DFT results

1. rhombohedral Rb2K2HgBi2 [R-3m, No. 166]: r2SCAN+rVV10 abs(CQ) for K 1.28 MHz, position of the highest-frequency peak in the potassium NQR spectrum 0.639 MHz, main component Vzz of the EFG tensor at Bi 59.0 ×10²¹ V/m², quadrupole asymmetry parameter for bismuth 0.00, abs(CQ) for Bi 602 MHz, position of the highest-frequency peak in the bismuth NQR spectrum 100 MHz
2. monoclinic Rb2NaCeBr6 [P21/c, No. 14]: r2SCAN+U abs(CQ) for Na 0.337 MHz, position of the highest-frequency peak in the sodium NQR spectrum 0.189 MHz
3. tetragonal KNaWO2F4 [P4/nmm, No. 129]: r²SCAN abs(CQ) for Na 3.69 MHz, position of the highest-frequency peak in the sodium NQR spectrum 1.85 MHz, main component Vzz of the EFG tensor at W -109 ×10²¹ V/m², quadrupole asymmetry parameter for tungsten 0.00, main component Vzz of the EFG tensor at F -8.51 ×10²¹ V/m², quadrupole asymmetry parameter for fluorine 0.91
4. monoclinic LaMg2Cu2 [C2/m, No. 12]: r²SCAN abs(CQ) for Mg 6.85 MHz, position of the highest-frequency peak in the magnesium NQR spectrum 2.05 MHz, main component Vzz of the EFG tensor at Cu 5.84 ×10²¹ V/m², quadrupole asymmetry parameter for copper 0.05, abs(CQ) for Cu 31.1 MHz, position of the highest-frequency peak in the copper NQR spectrum 15.5 MHz
5. orthorhombic SrNiAl4 [Pmma, No. 51]: r²SCAN abs(CQ) for Ni 6.04 MHz, position of the highest-frequency peak in the nickel NQR spectrum 3.39 MHz
6. heterogenite-3R (CoO2H): r2SCAN+U abs(CQ) for O 0.687 MHz, position of the highest-frequency peak in the oxygen NQR spectrum 0.206 MHz, main component Vzz of the EFG tensor at H 0.42 ×10²¹ V/m², quadrupole asymmetry parameter for hydrogen 0.00, abs(CQ) for H 0.029 MHz, position of the highest-frequency peak in the hydrogen NQR spectrum 0.022 MHz
7. tetragonal MgMn2S4 [I41/amd, No. 141]: r²SCAN abs(CQ) for Mn 9.53 MHz, position of the highest-frequency peak in the manganese NQR spectrum 2.80 MHz, main component Vzz of the EFG tensor at S -2.57 ×10²¹ V/m², quadrupole asymmetry parameter for sulfur 0.80, abs(CQ) for S 4.32 MHz, position of the highest-frequency peak in the sulfur NQR spectrum 2.38 MHz
8. tetragonal Mg2Ir2Zn [P4/mbm, No. 127]: r²SCAN abs(CQ) for Zn 37.4 MHz, position of the highest-frequency peak in the zinc NQR spectrum 11.2 MHz
9. tetragonal BaCo2GeP [I4mm, No. 107]: r²SCAN abs(CQ) for Co 15.1 MHz, position of the highest-frequency peak in the cobalt NQR spectrum 3.15 MHz, main component Vzz of the EFG tensor at Ge -2.18 ×10²¹ V/m², quadrupole asymmetry parameter for germanium 0.00, abs(CQ) for Ge 10.3 MHz, position of the highest-frequency peak in the germanium NQR spectrum 1.72 MHz
10. tetragonal Cs2MgF4 [I4/mmm, No. 139]: r²SCAN abs(CQ) for Mg 8.29 MHz, position of the highest-frequency peak in the magnesium NQR spectrum 2.49 MHz
11. NaNiF3 [Cmcm]: r2SCAN+U abs(CQ) for Ni 6.45 MHz, position of the highest-frequency peak in the nickel NQR spectrum 3.28 MHz
12. tetragonal CaPd5In2 [I4/mmm, No. 139]: r²SCAN abs(CQ) for In 107 MHz, position of the highest-frequency peak in the indium NQR spectrum 17.9 MHz